compound	space group	theory	remark	average spacing between neighboring layers [Å]
O1 S1 Sb2 Se1	C2/m	HSE06+D3	-	5.463
Al1 Ga1 S1 Se1	P-3m1	HSE06+D3	doubtful: the cells may differ in a second way, such as a distortion that only some of them made, so their differences needn't come from the stated change	8.096
Bi1 Sb3 Se4 Te2	Cm	HSE06+D3	-	10.04
Hf1 S1 Te1	Pm	r2SCAN+D3(BJ)	-	6.566
Ga4S3Te3	Cm	r2SCAN+D3(BJ)	-	9.854
Hf1 S2 Se2 Ta1	Cm	r2SCAN+D3(BJ)	-	6.067
Hf1 Nb1 S8 Sn2	Pm	r2SCAN+D3(BJ)	-	5.873
In2 Sb4 Se4 Te5	Cm	r2SCAN+D3(BJ)	-	9.949
Sb4STe5	C2/m	HSE06+D3	-	10.16
Ir1 Nb2 S6	C2/m	r2SCAN+D3(BJ)	-	6.000
Mo1 S2 Te2 Zr1	Cm	r2SCAN+D3(BJ)	-	6.518
Cl6 Ir1 Mn1	C2	r2SCAN+rVV10	-	5.687
As2 O3	P21	HSE06+D3	-	4.528
Hf1 Se1 Te1	Cm	r2SCAN+D3(BJ)	-	6.615
Hf2 Se5 Sn1 Te1	Cm	HSE06+D3	-	6.478
Te6 Ti1 Zr2	C2/m	r2SCAN+D3(BJ)	-	6.694
Se6 Sn1 Ta1 Zr1	Cm	r2SCAN+D3(BJ)	-	6.152
Hf1 S8 Ti2 Zr1	C2/m	HSE06+D3	-	5.917
Ni2 Te3 V1	P21/m	r2SCAN+D3(BJ)	-	6.717
WMo4S4Se6	Cm	r2SCAN+D3(BJ)	-	6.420
Hf1 S6 Ta1 Zr1	Cm	r2SCAN+D3(BJ)	-	5.872
Nb2 Pd1 Te6	C2/m	r2SCAN+D3(BJ)	-	6.732
Cr2 Nb1 Se6	C2/m	r2SCAN+rVV10	-	5.927
NbWTe4	Cm	rev-vdW-DF2	-	6.846
Cl2 Hg1 O2 Pb2	C2/m	r2SCAN+rVV10	-	6.558
Sn2PtS6	C2/m	r2SCAN+D3(BJ)	-	5.738
Np1 O5 Se1	P21/m	rVV10	-	5.327
Br2 Cu1	C2/m	rev-vdW-DF2	-	5.910
Hf2 Se10 V2 Zr1	C2/m	r2SCAN+D3(BJ)	-	6.117
ordered WSe1.5Te0.5	Pm	r2SCAN+D3(BJ)	-	6.724
TaMoS3Te	P2/m	r2SCAN+rVV10	-	6.553
UB2O6	C2/c	r2SCAN+D3(BJ)	-	4.341